| crystal | space group | functional | remark | energy of mixing from Gd3GaO and Gd3GaC in the Pm-3m structure [meV/atom] |
|---|---|---|---|---|
| Gd6Ga2CO | Fm-3m, cubic | HSE | doubtful: the cell and its end members may not have kept one structure | -65.20 |